Relaxed structures from a DFT study of these cases:
- a 2-atom Mg cluster on Rh(111)
- a single Mg adatom on Rh(111)
- a 3-atom Mg cluster on Rh(111)
- a 4-atom Mg cluster on Rh(111)
- a 5-atom Mg cluster on Rh(111)
- a 6-atom Mg cluster on Rh(111)

They can include metastable forms and reference structures, such as a clean host or a free molecule. Learned potentials proposed many of the starting structures, and made any amorphous part.

A slab (Mg4Rh64), relaxed in PBEsol with the first 32 atoms held:
68
Lattice="10.692 0 0 5.346 9.2596 0 0 0 25.047" pbc="T T F"
Rh 1.336 0.772 1.996
Rh 4.01 0.772 1.996
Rh 6.682 0.772 1.996
Rh 9.356 0.772 1.996
Rh 2.673 3.087 1.996
Rh 5.346 3.087 1.996
Rh 8.019 3.087 1.996
Rh 10.692 3.087 1.996
Rh 4.01 5.401 1.996
Rh 6.682 5.401 1.996
Rh 9.356 5.401 1.996
Rh 12.028 5.401 1.996
Rh 5.346 7.716 1.996
Rh 8.019 7.716 1.996
Rh 10.692 7.716 1.996
Rh 13.365 7.716 1.996
Rh 2.673 1.543 4.178
Rh 5.346 1.543 4.178
Rh 8.019 1.543 4.178
Rh 10.692 1.543 4.178
Rh 4.01 3.858 4.178
Rh 6.682 3.858 4.178
Rh 9.356 3.858 4.178
Rh 12.028 3.858 4.178
Rh 5.346 6.173 4.178
Rh 8.019 6.173 4.178
Rh 10.692 6.173 4.178
Rh 13.365 6.173 4.178
Rh 6.682 8.488 4.178
Rh 9.356 8.488 4.178
Rh 12.028 8.488 4.178
Rh 14.702 8.488 4.178
Rh 2.676 0.002 6.338
Rh 8.015 0.004 6.334
Rh 1.344 2.313 6.31
Rh 6.671 2.308 6.343
Rh 9.358 2.306 6.316
Rh 2.681 4.631 6.324
Rh 5.347 4.624 6.334
Rh 8.012 4.636 6.316
Rh 10.695 4.631 6.324
Rh 4.011 6.946 6.346
Rh 6.681 6.946 6.333
Rh 9.358 6.952 6.31
Rh 12.034 6.951 6.324
Rh 5.347 9.257 6.334
Rh 5.337 0.015 6.36
Rh 4.018 2.3 6.36
Rh 8.078 3.12 8.443
Rh 1.286 0.811 8.471
Rh 6.713 0.764 8.537
Rh 9.357 0.772 8.49
Rh 2.622 3.118 8.472
Rh 5.354 3.117 8.537
Rh 10.691 3.093 8.473
Rh 4.008 5.407 8.492
Rh 6.684 5.402 8.49
Rh 9.361 5.397 8.473
Rh 12.034 5.404 8.475
Rh 5.347 7.717 8.506
Rh 8.028 7.653 8.471
Rh 10.694 7.656 8.472
Rh 13.369 7.712 8.492
Rh 3.981 0.755 8.59
Mg 3.875 2.541 10.623
Mg 6.962 2.476 10.586
Mg 7.601 9.018 10.573
Mg 10.82 9.03 10.623

A slab (Mg4Rh64), relaxed in PBEsol with the first 32 atoms held:
68
Lattice="10.692 0 0 5.346 9.2596 0 0 0 25.047" pbc="T T F"
Rh 1.336 0.772 1.996
Rh 4.01 0.772 1.996
Rh 6.682 0.772 1.996
Rh 9.356 0.772 1.996
Rh 2.673 3.087 1.996
Rh 5.346 3.087 1.996
Rh 8.019 3.087 1.996
Rh 10.692 3.087 1.996
Rh 4.01 5.401 1.996
Rh 6.682 5.401 1.996
Rh 9.356 5.401 1.996
Rh 12.028 5.401 1.996
Rh 5.346 7.716 1.996
Rh 8.019 7.716 1.996
Rh 10.692 7.716 1.996
Rh 13.365 7.716 1.996
Rh 2.673 1.543 4.178
Rh 5.346 1.543 4.178
Rh 8.019 1.543 4.178
Rh 10.692 1.543 4.178
Rh 4.01 3.858 4.178
Rh 6.682 3.858 4.178
Rh 9.356 3.858 4.178
Rh 12.028 3.858 4.178
Rh 5.346 6.173 4.178
Rh 8.019 6.173 4.178
Rh 10.692 6.173 4.178
Rh 13.365 6.173 4.178
Rh 6.682 8.488 4.178
Rh 9.356 8.488 4.178
Rh 12.028 8.488 4.178
Rh 14.702 8.488 4.178
Rh 0.001 0.002 6.34
Rh 2.679 0.002 6.332
Rh 8.014 0.002 6.332
Rh 1.339 2.306 6.325
Rh 4.019 2.311 6.343
Rh 6.674 2.311 6.343
Rh 9.354 2.306 6.325
Rh 5.346 4.621 6.336
Rh 8.018 4.636 6.32
Rh 10.693 4.636 6.332
Rh 13.367 4.636 6.32
Rh 4.017 6.936 6.314
Rh 6.676 6.936 6.314
Rh 9.361 6.954 6.332
Rh 12.024 6.953 6.332
Rh 5.347 0.009 6.363
Rh 1.327 0.774 8.503
Rh 3.991 0.761 8.524
Rh 6.703 0.762 8.525
Rh 9.367 0.774 8.502
Rh 2.619 3.123 8.461
Rh 5.346 3.115 8.549
Rh 8.075 3.123 8.461
Rh 10.693 3.086 8.477
Rh 4.009 5.402 8.484
Rh 6.684 5.402 8.483
Rh 9.357 5.403 8.487
Rh 12.028 5.403 8.488
Rh 5.346 7.711 8.476
Rh 7.978 7.689 8.457
Rh 13.407 7.689 8.458
Rh 10.693 7.692 8.558
Mg 3.804 2.384 10.583
Mg 6.89 2.39 10.583
Mg 9.147 8.403 10.603
Mg 12.236 8.408 10.604

A slab (Mg4Rh64), relaxed in PBEsol with the first 32 atoms held:
68
Lattice="10.692 0 0 5.346 9.2596 0 0 0 25.047" pbc="T T F"
Rh 1.336 0.772 1.996
Rh 4.01 0.772 1.996
Rh 6.682 0.772 1.996
Rh 9.356 0.772 1.996
Rh 2.673 3.087 1.996
Rh 5.346 3.087 1.996
Rh 8.019 3.087 1.996
Rh 10.692 3.087 1.996
Rh 4.01 5.401 1.996
Rh 6.682 5.401 1.996
Rh 9.356 5.401 1.996
Rh 12.028 5.401 1.996
Rh 5.346 7.716 1.996
Rh 8.019 7.716 1.996
Rh 10.692 7.716 1.996
Rh 13.365 7.716 1.996
Rh 2.673 1.543 4.178
Rh 5.346 1.543 4.178
Rh 8.019 1.543 4.178
Rh 10.692 1.543 4.178
Rh 4.01 3.858 4.178
Rh 6.682 3.858 4.178
Rh 9.356 3.858 4.178
Rh 12.028 3.858 4.178
Rh 5.346 6.173 4.178
Rh 8.019 6.173 4.178
Rh 10.692 6.173 4.178
Rh 13.365 6.173 4.178
Rh 6.682 8.488 4.178
Rh 9.356 8.488 4.178
Rh 12.028 8.488 4.178
Rh 14.702 8.488 4.178
Rh 2.683 0.006 6.34
Rh 5.346 0.014 6.349
Rh 8.011 0.004 6.339
Rh 10.692 0.003 6.334
Rh 1.337 2.308 6.314
Rh 4.022 2.308 6.348
Rh 6.671 2.308 6.347
Rh 9.355 2.309 6.315
Rh 2.679 4.632 6.315
Rh 5.346 4.62 6.339
Rh 8.013 4.632 6.315
Rh 10.692 4.63 6.321
Rh 6.685 6.943 6.334
Rh 9.35 6.948 6.314
Rh 12.033 6.948 6.316
Rh 14.699 6.943 6.334
Rh 2.616 3.118 8.444
Rh 8.077 3.12 8.447
Rh 10.69 7.651 8.445
Rh 1.328 0.771 8.485
Rh 6.715 0.754 8.547
Rh 9.366 0.771 8.486
Rh 5.351 3.123 8.548
Rh 10.692 3.083 8.471
Rh 4.005 5.409 8.486
Rh 6.687 5.41 8.486
Rh 9.353 5.403 8.47
Rh 12.031 5.403 8.472
Rh 5.346 7.716 8.476
Rh 8.014 7.709 8.485
Rh 13.37 7.709 8.487
Rh 3.979 0.755 8.557
Mg 3.735 2.525 10.604
Mg 6.977 2.463 10.603
Mg 10.729 8.92 10.604
Mg 5.31 1.53 13.016

A slab (Mg4Rh64), relaxed in PBEsol with the first 32 atoms held:
68
Lattice="10.692 0 0 5.346 9.2596 0 0 0 25.047" pbc="T T F"
Rh 1.336 0.772 1.996
Rh 4.01 0.772 1.996
Rh 6.682 0.772 1.996
Rh 9.356 0.772 1.996
Rh 2.673 3.087 1.996
Rh 5.346 3.087 1.996
Rh 8.019 3.087 1.996
Rh 10.692 3.087 1.996
Rh 4.01 5.401 1.996
Rh 6.682 5.401 1.996
Rh 9.356 5.401 1.996
Rh 12.028 5.401 1.996
Rh 5.346 7.716 1.996
Rh 8.019 7.716 1.996
Rh 10.692 7.716 1.996
Rh 13.365 7.716 1.996
Rh 2.673 1.543 4.178
Rh 5.346 1.543 4.178
Rh 8.019 1.543 4.178
Rh 10.692 1.543 4.178
Rh 4.01 3.858 4.178
Rh 6.682 3.858 4.178
Rh 9.356 3.858 4.178
Rh 12.028 3.858 4.178
Rh 5.346 6.173 4.178
Rh 8.019 6.173 4.178
Rh 10.692 6.173 4.178
Rh 13.365 6.173 4.178
Rh 6.682 8.488 4.178
Rh 9.356 8.488 4.178
Rh 12.028 8.488 4.178
Rh 14.702 8.488 4.178
Rh 0.004 -0.001 6.334
Rh 2.669 0.004 6.315
Rh 5.353 0.004 6.315
Rh 8.018 -0.001 6.334
Rh 1.347 2.321 6.34
Rh 4.011 2.329 6.348
Rh 6.675 2.321 6.339
Rh 9.357 2.318 6.334
Rh 2.686 4.624 6.347
Rh 5.335 4.623 6.348
Rh 8.02 4.625 6.315
Rh 10.694 4.624 6.315
Rh 4.011 6.935 6.339
Rh 6.679 6.948 6.315
Rh 9.357 6.946 6.321
Rh 12.036 6.948 6.315
Rh 4.012 0.707 8.446
Rh 6.742 5.436 8.445
Rh 11.974 5.436 8.445
Rh 1.335 0.765 8.487
Rh 6.69 0.765 8.486
Rh 9.358 0.773 8.476
Rh 2.645 3.071 8.549
Rh 5.38 3.069 8.549
Rh 8.031 3.087 8.485
Rh 10.686 3.088 8.486
Rh 4.013 5.439 8.549
Rh 9.358 5.4 8.472
Rh 5.353 7.726 8.485
Rh 8.019 7.719 8.472
Rh 10.697 7.719 8.472
Rh 13.363 7.726 8.486
Mg 4.008 1.988 10.6
Mg 5.635 4.794 10.599
Mg 13.085 4.8 10.6
Mg 4.015 3.861 13.049

A slab (Mg4Rh64, net moment 2.7 μB), relaxed in r2SCAN+rVV10 with the first 32 atoms held:
68
Lattice="10.7147 0 0 5.3573 9.2792 0 0 0 25.1" pbc="T T F"
Rh 1.339 0.774 2
Rh 4.019 0.774 2
Rh 6.696 0.774 2
Rh 9.376 0.774 2
Rh 2.679 3.093 2
Rh 5.357 3.093 2
Rh 8.036 3.093 2
Rh 10.715 3.093 2
Rh 4.019 5.412 2
Rh 6.696 5.412 2
Rh 9.376 5.412 2
Rh 12.054 5.412 2
Rh 5.357 7.732 2
Rh 8.036 7.732 2
Rh 10.715 7.732 2
Rh 13.393 7.732 2
Rh 2.679 1.546 4.187
Rh 5.357 1.546 4.187
Rh 8.036 1.546 4.187
Rh 10.715 1.546 4.187
Rh 4.019 3.866 4.187
Rh 6.696 3.866 4.187
Rh 9.376 3.866 4.187
Rh 12.054 3.866 4.187
Rh 5.357 6.186 4.187
Rh 8.036 6.186 4.187
Rh 10.715 6.186 4.187
Rh 13.393 6.186 4.187
Rh 6.696 8.506 4.187
Rh 9.376 8.506 4.187
Rh 12.054 8.506 4.187
Rh 14.733 8.506 4.187
Rh 1.347 2.318 6.322
Rh 9.377 2.31 6.331
Rh 2.688 4.641 6.341
Rh 8.028 4.646 6.331
Rh 10.717 4.641 6.343
Rh 9.378 6.967 6.322
Rh 12.06 6.966 6.341
Rh 2.681 0.001 6.353
Rh 5.348 0.016 6.38
Rh 8.033 0.002 6.351
Rh 4.027 2.303 6.38
Rh 6.684 2.312 6.358
Rh 5.358 4.635 6.351
Rh 4.019 6.96 6.369
Rh 6.694 6.961 6.354
Rh 5.357 9.276 6.354
Rh 1.288 0.816 8.496
Rh 9.376 0.775 8.517
Rh 2.625 3.124 8.497
Rh 8.095 3.127 8.465
Rh 10.713 3.098 8.498
Rh 4.016 5.415 8.52
Rh 6.698 5.412 8.517
Rh 9.379 5.409 8.498
Rh 12.058 5.415 8.504
Rh 5.359 7.734 8.538
Rh 8.047 7.667 8.495
Rh 10.715 7.67 8.497
Rh 13.395 7.729 8.52
Rh 3.985 0.754 8.624
Rh 6.727 0.767 8.567
Rh 5.367 3.122 8.567
Mg 3.881 2.542 10.637
Mg 6.979 2.483 10.6
Mg 7.612 9.034 10.585
Mg 10.839 9.049 10.636

A slab (Mg4Rh64), relaxed in RPBE with the first 32 atoms held:
68
Lattice="10.9002 0 0 5.4501 9.4399 0 0 0 25.5347" pbc="T T F"
Rh 1.362 0.787 2.035
Rh 4.088 0.787 2.035
Rh 6.812 0.787 2.035
Rh 9.538 0.787 2.035
Rh 2.725 3.147 2.035
Rh 5.45 3.147 2.035
Rh 8.175 3.147 2.035
Rh 10.9 3.147 2.035
Rh 4.088 5.506 2.035
Rh 6.812 5.506 2.035
Rh 9.538 5.506 2.035
Rh 12.262 5.506 2.035
Rh 5.45 7.866 2.035
Rh 8.175 7.866 2.035
Rh 10.9 7.866 2.035
Rh 13.625 7.866 2.035
Rh 2.725 1.573 4.259
Rh 5.45 1.573 4.259
Rh 8.175 1.573 4.259
Rh 10.9 1.573 4.259
Rh 4.088 3.933 4.259
Rh 6.812 3.933 4.259
Rh 9.538 3.933 4.259
Rh 12.262 3.933 4.259
Rh 5.45 6.293 4.259
Rh 8.175 6.293 4.259
Rh 10.9 6.293 4.259
Rh 13.625 6.293 4.259
Rh 6.812 8.653 4.259
Rh 9.538 8.653 4.259
Rh 12.262 8.653 4.259
Rh 14.988 8.653 4.259
Rh 8.17 0.003 6.45
Rh 1.372 2.357 6.428
Rh 9.538 2.35 6.433
Rh 2.734 4.719 6.442
Rh 8.167 4.725 6.433
Rh 10.902 4.721 6.441
Rh 9.54 7.089 6.428
Rh 12.267 7.087 6.442
Rh 2.728 0.001 6.455
Rh 5.44 0.016 6.482
Rh 4.096 2.343 6.482
Rh 6.799 2.352 6.464
Rh 5.451 4.714 6.45
Rh 4.089 7.08 6.466
Rh 6.811 7.082 6.452
Rh 5.451 9.437 6.453
Rh 1.308 0.829 8.637
Rh 9.538 0.788 8.649
Rh 2.67 3.18 8.642
Rh 8.235 3.181 8.611
Rh 10.897 3.153 8.63
Rh 6.814 5.506 8.649
Rh 9.542 5.501 8.63
Rh 12.266 5.508 8.633
Rh 8.184 7.798 8.637
Rh 10.902 7.801 8.642
Rh 6.847 0.776 8.707
Rh 5.458 3.182 8.707
Rh 4.085 5.511 8.651
Rh 5.452 7.867 8.668
Rh 13.628 7.862 8.651
Rh 4.055 0.768 8.759
Mg 7.075 2.512 10.782
Mg 3.958 2.574 10.821
Mg 7.78 9.212 10.768
Mg 11.021 9.221 10.821

A slab (Mg4Rh64, net moment 2.9 μB), relaxed in r2SCAN+rVV10 with the first 32 atoms held:
68
Lattice="10.7147 0 0 5.3573 9.2792 0 0 0 25.1" pbc="T T F"
Rh 1.339 0.774 2
Rh 4.019 0.774 2
Rh 6.696 0.774 2
Rh 9.376 0.774 2
Rh 2.679 3.093 2
Rh 5.357 3.093 2
Rh 8.036 3.093 2
Rh 10.715 3.093 2
Rh 4.019 5.412 2
Rh 6.696 5.412 2
Rh 9.376 5.412 2
Rh 12.054 5.412 2
Rh 5.357 7.732 2
Rh 8.036 7.732 2
Rh 10.715 7.732 2
Rh 13.393 7.732 2
Rh 2.679 1.546 4.187
Rh 5.357 1.546 4.187
Rh 8.036 1.546 4.187
Rh 10.715 1.546 4.187
Rh 4.019 3.866 4.187
Rh 6.696 3.866 4.187
Rh 9.376 3.866 4.187
Rh 12.054 3.866 4.187
Rh 5.357 6.186 4.187
Rh 8.036 6.186 4.187
Rh 10.715 6.186 4.187
Rh 13.393 6.186 4.187
Rh 6.696 8.506 4.187
Rh 9.376 8.506 4.187
Rh 12.054 8.506 4.187
Rh 14.733 8.506 4.187
Rh 2.675 0.004 6.333
Rh 5.364 0.004 6.333
Rh 8.037 4.634 6.333
Rh 10.716 4.634 6.333
Rh 6.693 6.963 6.333
Rh 9.377 6.96 6.339
Rh 12.061 6.963 6.333
Rh 0.004 -0.001 6.352
Rh 8.035 -0.001 6.352
Rh 1.35 2.326 6.358
Rh 4.019 2.334 6.366
Rh 6.689 2.326 6.357
Rh 9.377 2.323 6.352
Rh 2.692 4.633 6.365
Rh 5.347 4.633 6.366
Rh 4.019 6.95 6.357
Rh 4.021 0.708 8.474
Rh 1.337 0.767 8.515
Rh 6.704 0.766 8.514
Rh 9.378 0.774 8.504
Rh 8.049 3.094 8.513
Rh 10.708 3.094 8.514
Rh 6.757 5.447 8.473
Rh 9.378 5.411 8.499
Rh 11.999 5.447 8.473
Rh 5.365 7.743 8.513
Rh 8.036 7.736 8.5
Rh 10.72 7.735 8.499
Rh 13.391 7.742 8.514
Rh 2.65 3.077 8.577
Rh 5.392 3.076 8.577
Rh 4.021 5.451 8.577
Mg 4.016 1.992 10.632
Mg 5.647 4.804 10.632
Mg 13.113 4.81 10.632
Mg 4.023 3.869 13.087

A slab (Mg4Rh64), relaxed in RPBE with the first 32 atoms held:
68
Lattice="10.9002 0 0 5.4501 9.4399 0 0 0 25.5347" pbc="T T F"
Rh 1.362 0.787 2.035
Rh 4.088 0.787 2.035
Rh 6.812 0.787 2.035
Rh 9.538 0.787 2.035
Rh 2.725 3.147 2.035
Rh 5.45 3.147 2.035
Rh 8.175 3.147 2.035
Rh 10.9 3.147 2.035
Rh 4.088 5.506 2.035
Rh 6.812 5.506 2.035
Rh 9.538 5.506 2.035
Rh 12.262 5.506 2.035
Rh 5.45 7.866 2.035
Rh 8.175 7.866 2.035
Rh 10.9 7.866 2.035
Rh 13.625 7.866 2.035
Rh 2.725 1.573 4.259
Rh 5.45 1.573 4.259
Rh 8.175 1.573 4.259
Rh 10.9 1.573 4.259
Rh 4.088 3.933 4.259
Rh 6.812 3.933 4.259
Rh 9.538 3.933 4.259
Rh 12.262 3.933 4.259
Rh 5.45 6.293 4.259
Rh 8.175 6.293 4.259
Rh 10.9 6.293 4.259
Rh 13.625 6.293 4.259
Rh 6.812 8.653 4.259
Rh 9.538 8.653 4.259
Rh 12.262 8.653 4.259
Rh 14.988 8.653 4.259
Rh 2.721 0.004 6.433
Rh 5.454 0.004 6.433
Rh 8.173 4.713 6.433
Rh 10.902 4.714 6.433
Rh 6.806 7.081 6.433
Rh 9.537 7.079 6.438
Rh 12.268 7.081 6.433
Rh 1.373 2.366 6.456
Rh 4.087 2.375 6.469
Rh 6.801 2.366 6.457
Rh 9.537 2.363 6.453
Rh 2.738 4.712 6.469
Rh 5.436 4.712 6.469
Rh 4.087 7.067 6.457
Rh 5.452 9.438 6.453
Rh 13.622 9.438 6.453
Rh 4.087 0.718 8.615
Rh 1.358 0.778 8.644
Rh 6.816 0.778 8.644
Rh 9.537 0.786 8.636
Rh 8.183 3.147 8.645
Rh 10.89 3.147 8.644
Rh 6.87 5.54 8.616
Rh 9.537 5.503 8.63
Rh 12.203 5.54 8.615
Rh 5.454 7.873 8.645
Rh 8.172 7.867 8.63
Rh 10.901 7.867 8.63
Rh 13.619 7.873 8.644
Rh 2.688 3.126 8.72
Rh 5.484 3.125 8.721
Rh 4.087 5.547 8.72
Mg 4.084 2.041 10.804
Mg 5.725 4.877 10.804
Mg 13.35 4.88 10.804
Mg 4.087 3.933 13.309

A slab (Mg5Rh64), relaxed in PBEsol with the first 32 atoms held:
69
Lattice="10.692 0 0 5.346 9.2596 0 0 0 25.047" pbc="T T F"
Rh 1.336 0.772 1.996
Rh 4.01 0.772 1.996
Rh 6.682 0.772 1.996
Rh 9.356 0.772 1.996
Rh 2.673 3.087 1.996
Rh 5.346 3.087 1.996
Rh 8.019 3.087 1.996
Rh 10.692 3.087 1.996
Rh 4.01 5.401 1.996
Rh 6.682 5.401 1.996
Rh 9.356 5.401 1.996
Rh 12.028 5.401 1.996
Rh 5.346 7.716 1.996
Rh 8.019 7.716 1.996
Rh 10.692 7.716 1.996
Rh 13.365 7.716 1.996
Rh 2.673 1.543 4.178
Rh 5.346 1.543 4.178
Rh 8.019 1.543 4.178
Rh 10.692 1.543 4.178
Rh 4.01 3.858 4.178
Rh 6.682 3.858 4.178
Rh 9.356 3.858 4.178
Rh 12.028 3.858 4.178
Rh 5.346 6.173 4.178
Rh 8.019 6.173 4.178
Rh 10.692 6.173 4.178
Rh 13.365 6.173 4.178
Rh 6.682 8.488 4.178
Rh 9.356 8.488 4.178
Rh 12.028 8.488 4.178
Rh 14.702 8.488 4.178
Rh 2.669 0.003 6.33
Rh 5.335 0.002 6.312
Rh 8.032 0.007 6.307
Rh 1.339 2.316 6.345
Rh 4.016 2.322 6.335
Rh 6.682 2.327 6.337
Rh 9.352 2.314 6.339
Rh 2.682 4.632 6.335
Rh 8.01 4.627 6.345
Rh 10.692 4.624 6.331
Rh 4.019 6.938 6.337
Rh 6.676 6.938 6.345
Rh 9.351 6.942 6.308
Rh 12.025 6.934 6.312
Rh 16.036 9.258 6.34
Rh 5.363 4.639 6.377
Rh 6.675 0.713 8.434
Rh 13.31 7.739 8.434
Rh 1.342 0.781 8.497
Rh 4.009 0.773 8.487
Rh 9.352 0.769 8.51
Rh 2.673 3.086 8.489
Rh 5.334 3.056 8.549
Rh 8.042 3.063 8.518
Rh 10.703 3.086 8.497
Rh 3.977 5.406 8.549
Rh 9.408 5.433 8.467
Rh 12.03 5.4 8.487
Rh 5.337 7.748 8.518
Rh 8.073 7.745 8.467
Rh 10.69 7.715 8.471
Rh 6.708 5.416 8.582
Mg 6.779 1.942 10.595
Mg 8.388 4.548 10.626
Mg 14.428 7.218 10.596
Mg 6.797 7.306 10.626
Mg 5.205 4.549 10.691

A slab (Mg5Rh64), relaxed in PBEsol with the first 32 atoms held:
69
Lattice="10.692 0 0 5.346 9.2596 0 0 0 25.047" pbc="T T F"
Rh 1.336 0.772 1.996
Rh 4.01 0.772 1.996
Rh 6.682 0.772 1.996
Rh 9.356 0.772 1.996
Rh 2.673 3.087 1.996
Rh 5.346 3.087 1.996
Rh 8.019 3.087 1.996
Rh 10.692 3.087 1.996
Rh 4.01 5.401 1.996
Rh 6.682 5.401 1.996
Rh 9.356 5.401 1.996
Rh 12.028 5.401 1.996
Rh 5.346 7.716 1.996
Rh 8.019 7.716 1.996
Rh 10.692 7.716 1.996
Rh 13.365 7.716 1.996
Rh 2.673 1.543 4.178
Rh 5.346 1.543 4.178
Rh 8.019 1.543 4.178
Rh 10.692 1.543 4.178
Rh 4.01 3.858 4.178
Rh 6.682 3.858 4.178
Rh 9.356 3.858 4.178
Rh 12.028 3.858 4.178
Rh 5.346 6.173 4.178
Rh 8.019 6.173 4.178
Rh 10.692 6.173 4.178
Rh 13.365 6.173 4.178
Rh 6.682 8.488 4.178
Rh 9.356 8.488 4.178
Rh 12.028 8.488 4.178
Rh 14.702 8.488 4.178
Rh 5.334 0.008 6.326
Rh 8.031 0.007 6.325
Rh 4.01 2.313 6.337
Rh 6.682 2.33 6.348
Rh 9.356 2.313 6.337
Rh 2.669 4.618 6.317
Rh 10.696 4.618 6.317
Rh 4.011 6.942 6.304
Rh 6.683 6.945 6.334
Rh 9.355 6.942 6.304
Rh 12.029 6.939 6.331
Rh 0.005 0.003 6.351
Rh 2.669 0.002 6.351
Rh 1.337 2.311 6.362
Rh 5.361 4.629 6.352
Rh 8.005 4.627 6.353
Rh 1.337 0.736 8.549
Rh 6.683 0.714 8.459
Rh 4.02 0.769 8.51
Rh 9.346 0.769 8.508
Rh 2.709 3.115 8.511
Rh 5.327 3.081 8.535
Rh 8.035 3.075 8.537
Rh 10.657 3.115 8.508
Rh 3.953 5.434 8.452
Rh 9.411 5.433 8.454
Rh 12.029 5.402 8.485
Rh 5.292 7.703 8.48
Rh 8.074 7.703 8.479
Rh 10.699 7.718 8.472
Rh 13.359 7.719 8.472
Rh 6.684 5.442 8.562
Mg 6.652 2.071 10.593
Mg 12.026 2.33 10.565
Mg 5.115 4.774 10.606
Mg 8.248 4.755 10.605
Mg 6.684 8.227 10.576

A slab (Mg5Rh64), relaxed in PBEsol with the first 32 atoms held:
69
Lattice="10.692 0 0 5.346 9.2596 0 0 0 25.047" pbc="T T F"
Rh 1.336 0.772 1.996
Rh 4.01 0.772 1.996
Rh 6.682 0.772 1.996
Rh 9.356 0.772 1.996
Rh 2.673 3.087 1.996
Rh 5.346 3.087 1.996
Rh 8.019 3.087 1.996
Rh 10.692 3.087 1.996
Rh 4.01 5.401 1.996
Rh 6.682 5.401 1.996
Rh 9.356 5.401 1.996
Rh 12.028 5.401 1.996
Rh 5.346 7.716 1.996
Rh 8.019 7.716 1.996
Rh 10.692 7.716 1.996
Rh 13.365 7.716 1.996
Rh 2.673 1.543 4.178
Rh 5.346 1.543 4.178
Rh 8.019 1.543 4.178
Rh 10.692 1.543 4.178
Rh 4.01 3.858 4.178
Rh 6.682 3.858 4.178
Rh 9.356 3.858 4.178
Rh 12.028 3.858 4.178
Rh 5.346 6.173 4.178
Rh 8.019 6.173 4.178
Rh 10.692 6.173 4.178
Rh 13.365 6.173 4.178
Rh 6.682 8.488 4.178
Rh 9.356 8.488 4.178
Rh 12.028 8.488 4.178
Rh 14.702 8.488 4.178
Rh 2.674 0.002 6.338
Rh 5.352 0.005 6.334
Rh 10.688 0.005 6.334
Rh 1.338 2.307 6.321
Rh 4.01 2.307 6.321
Rh 6.688 2.311 6.335
Rh 9.353 2.311 6.335
Rh 5.348 4.637 6.32
Rh 8.02 4.617 6.343
Rh 10.692 4.637 6.319
Rh 13.367 4.637 6.331
Rh 6.69 6.936 6.314
Rh 9.351 6.936 6.315
Rh 12.035 6.952 6.329
Rh 14.698 6.952 6.328
Rh 8.02 0.01 6.361
Rh 1.347 0.775 8.499
Rh 4.005 0.776 8.5
Rh 6.666 0.764 8.541
Rh 9.379 0.764 8.541
Rh 2.676 3.088 8.475
Rh 5.298 3.118 8.454
Rh 8.022 3.11 8.53
Rh 10.745 3.118 8.453
Rh 4.012 5.407 8.492
Rh 6.685 5.401 8.488
Rh 9.359 5.402 8.488
Rh 12.032 5.407 8.49
Rh 5.39 7.694 8.454
Rh 8.022 7.71 8.474
Rh 10.654 7.694 8.454
Rh 13.368 7.704 8.536
Mg 6.447 2.473 10.627
Mg 9.598 2.471 10.626
Mg 11.787 8.323 10.644
Mg 14.947 8.32 10.644
Mg 8.022 0.77 12.524

A slab (Mg5Rh64, net moment 3.4 μB), relaxed in r2SCAN+rVV10 with the first 32 atoms held:
69
Lattice="10.7147 0 0 5.3573 9.2792 0 0 0 25.1" pbc="T T F"
Rh 1.339 0.774 2
Rh 4.019 0.774 2
Rh 6.696 0.774 2
Rh 9.376 0.774 2
Rh 2.679 3.093 2
Rh 5.357 3.093 2
Rh 8.036 3.093 2
Rh 10.715 3.093 2
Rh 4.019 5.412 2
Rh 6.696 5.412 2
Rh 9.376 5.412 2
Rh 12.054 5.412 2
Rh 5.357 7.732 2
Rh 8.036 7.732 2
Rh 10.715 7.732 2
Rh 13.393 7.732 2
Rh 2.679 1.546 4.187
Rh 5.357 1.546 4.187
Rh 8.036 1.546 4.187
Rh 10.715 1.546 4.187
Rh 4.019 3.866 4.187
Rh 6.696 3.866 4.187
Rh 9.376 3.866 4.187
Rh 12.054 3.866 4.187
Rh 5.357 6.186 4.187
Rh 8.036 6.186 4.187
Rh 10.715 6.186 4.187
Rh 13.393 6.186 4.187
Rh 6.696 8.506 4.187
Rh 9.376 8.506 4.187
Rh 12.054 8.506 4.187
Rh 14.733 8.506 4.187
Rh 5.345 0.002 6.326
Rh 8.05 0.008 6.317
Rh 12.049 6.947 6.326
Rh 9.369 6.955 6.318
Rh 2.672 0.002 6.351
Rh 10.712 0 6.358
Rh 1.342 2.321 6.37
Rh 4.021 2.325 6.351
Rh 6.695 2.332 6.353
Rh 9.374 2.318 6.358
Rh 2.685 4.639 6.351
Rh 5.374 4.649 6.403
Rh 8.027 4.635 6.361
Rh 10.713 4.633 6.351
Rh 4.027 6.952 6.353
Rh 6.688 6.953 6.361
Rh 6.688 0.711 8.456
Rh 1.341 0.779 8.527
Rh 4.016 0.771 8.511
Rh 9.368 0.769 8.532
Rh 2.679 3.093 8.516
Rh 8.055 3.065 8.546
Rh 10.721 3.092 8.527
Rh 9.424 5.445 8.495
Rh 12.051 5.412 8.511
Rh 10.71 7.73 8.492
Rh 5.343 7.763 8.545
Rh 8.089 7.758 8.495
Rh 13.335 7.756 8.456
Rh 5.342 3.059 8.58
Rh 3.981 5.417 8.58
Rh 6.721 5.427 8.611
Mg 6.784 1.942 10.608
Mg 8.399 4.554 10.639
Mg 14.449 7.225 10.608
Mg 6.804 7.317 10.639
Mg 5.221 4.561 10.706
